[RPA@r2SCAN] TiPdNiSn in F-43m: E_f = -0.54 eV/atom
[optPBE-vdW] AgMg₂GaTe₄ in No. 121: E_f = -0.59 eV/atom
[PBEsol] Si₃GeSn₂ in No. 119: E_f = 0.13 eV/atom
[PBEsol] CdScAu₂Si₂ in No. 187: E_f = -0.48 eV/atom
[LDA] Sr₃CaF₈ in No. 139: E_f = -4.38 eV/atom
[optB88-vdW] CaS3 in P-421m: E_f = -1.17 eV/atom
[r2SCAN] TiCo4Ag3 in I4/mmm (remark: doubtful): E_f = 0.23 eV/atom
[PBEsol] Mg3InSc4Ni2 in Amm2: E_f = -0.31 eV/atom